Crystal	System	Theory	Remark	⟨τ_ph-def⁻¹⟩ at 2 THz (mass difference only) [ns⁻¹]	⟨τ_ph-def⁻¹⟩ at 3 THz (mass difference only) [ns⁻¹]	⟨τ_ph-def⁻¹⟩ at 4 THz (mass difference only) [ns⁻¹]	⟨τ_ph-def⁻¹⟩ at 6 THz (mass difference only) [ns⁻¹]	⟨τ_ph-def⁻¹⟩ at 8 THz (mass difference only) [ns⁻¹]	⟨τ_ph-def⁻¹⟩ at 12 THz (mass difference only) [ns⁻¹]
β-SiC	Nb dopant on a Si site (Nb_Si), defects of charge +1 at 1 × 10²⁰ cm⁻³, no scattering by free electrons or holes	PBEsol (partly with r2SCAN force constants) + T-matrix and Boltzmann transport	the same calculation in r2SCAN missed its lab check on dopants that give free carriers; from a small supercell, whose images affect the defect strongly	0.49	3.6	22	280	84	57